First-principles data

r2SCAN+SOC run on Lu2HfIn5 (space group Cmmm) (remark: doubtful: it includes the strain energy of another functional's geometry) finished: energy relative to the composition-weighted average of Lu3In5 and Hf3In5 in their Cmmm forms = 17.05 meV/atom